{"compound": "NaP15", "space_group": "P-1", "method": "r2SCAN+rVV10", "average QTAIM charge of Na [e]": 0.86, "average QTAIM charge of P [e]": -0.06}
{"compound": "C14H10ClN3S2", "space_group": "P2_1, no. 4", "method": "r2SCAN+rVV10", "elastic constant C46 [GPa]": -1.8}
{"compound": "ZrIn2Al", "space_group": "I-4m2", "method": "r²SCAN", "real part ε_1 of the complex permittivity for 633 nm light": 20, "imaginary permittivity ε″ at 633 nm": 21}
{"compound": "CdRh3Lu2", "space_group": "P-3m1, no. 164", "method": "r²SCAN", "interband contribution to ε_2 at 0.5 eV": 11, "interband contribution to ε_2 at 0.75 eV": 36, "interband contribution to ε_2 at 1 eV": 51, "interband contribution to ε_2 at 1.25 eV": 37, "interband contribution to ε_2 at 1.5 eV": 28, "interband contribution to ε_2 at 2 eV": 15}
{"compound": "Sc4Sb2PS", "space_group": "P2/m, no. 10", "method": "r²SCAN", "elastic shear modulus [GPa]": 53.1, "E [GPa]": 132, "Poisson ratio (ν)": 0.24, "mass per unit volume [g/cm^3]": 4.67, "bulk modulus (K) [GPa]": 84.1, "A_U": 0.51}
{"compound": "Y2OC2N4", "space_group": "C2/c, no. 15", "method": "r²SCAN", "electron effective mass for density of states calculations [m_e]": 5.7, "effective density of states at the conduction band edge at 300 K [cm⁻³]": 3.4e+20, "energy of the next conduction band above the lowest one [eV]": 0.31, "hole effective mass m_h* [m_e]": 1.9, "m*_DOS,h [m_e]": 3.6, "N_V (300 K) [cm⁻³]": 1.7e+20}
{"compound": "TiPd3In2", "space_group": "P4/mmm", "method": "r²SCAN", "per-atom electron population of the occupied In(5p) states": 2.2, "mean energy of the filled indium 5p states measured from the Fermi level [eV]": -3.70}
{"compound": "SnNi2Er2", "space_group": "P4/mbm, no. 127", "method": "r²SCAN", "bare Drude plasma energy [eV]": 4.17, "lowest unscreened intraband plasma energy over electric-field directions [eV]": 3.32, "lowest bulk plasmon energy [eV]": 15.19, "plasmonic quality factor −ε_1/ε_2 at 633 nm": 0.12, "α_s (opaque sample) [%]": 40, "visible light transmission (VLT) through a 10 nm film [%]": 25}